When Cd1 F4 Sr1 (Cmc21) is calculated with DD-r²SCANH, the theoretical bandgap energy is 8.93 eV.

We ran MS2 on Li1 Te2 V1 (P63/mmc) and found that its cell volume per atom is 21.0 Å³/atom.

We ran r2SCAN meta-GGA on As3 B2 In4 Sb3 (P3m1) and found that its theoretical bandgap energy is 0.00 eV.

We ran r²SCAN+SOC on Al1 Ta5 (Cmmm) and found that its theoretical bandgap energy is 0.00 eV.

We ran BEEF-vdW on 211 MAX phase Ta2AlC and found that its cell volume per atom is 14.4 Å³/atom.

We ran DFT (PBEsol) on Ag2 In1 (Fd-3m) and found that its density of electronic states g(E) within roughly 0.2 eV on either side of the Fermi level is 0.338 states/eV per atom.

We ran DFT (PBEsol) on Ag1 Be1 Na1 Se4 Si1 (I-4) and found that its cell volume per atom is 22.5 Å³/atom.

When Mo2 Ru4 Si5 Ti1 (I4/mmm) is calculated with DFT-LDA, the ΔE_f is -0.58 eV/atom.

When Zn5S2Te3 (I-4m2) is calculated with LAK, the cell volume per atom is 25.9 Å³/atom.

We ran PET-OMat-S (machine-learned potential) on MgCu2SnSe3Te (Cm) and found that its wavenumber of the lowest-lying optical phonon at the Brillouin zone centre (negative if imaginary) is 48.64 cm⁻¹.

We ran DFT (PBEsol) on Y4ScInN6 (Pm) and found that its ΔE_f is -1.51 eV/atom.

When In1 P1 Sc2 Y1 (P4/mmm) is calculated with SevenNet-l3i5 (machine-learned potential), the cell volume per atom is 25.2 Å³/atom.

When Ga2 In1 Sr1 Zn1 (Imm2) is calculated with DFT (PBEsol), the intrinsic resistivity at 300 K is 15.4 μΩ cm.

When Cs2 S3 Si1 (C2/m) is calculated with r2SCAN meta-GGA, the average distance between Si and its 4 nearest neighbours is 2.143 Å.

When Cl2 Pt1 S2 (C2/m) is calculated with rev-vdW-DF2 (remark: doubtful), the reciprocal of the direction-averaged inverse hole effective mass is 0.880 m0.

When Mo1 Re2 S5 Te1 (P3m1) is calculated with DFT-LDA, the density of electronic states g(E) within roughly 0.2 eV on either side of the Fermi level is 0.633 states/eV per atom and the maximum atom-resolved spin moment is 0.001 Bohr magnetons.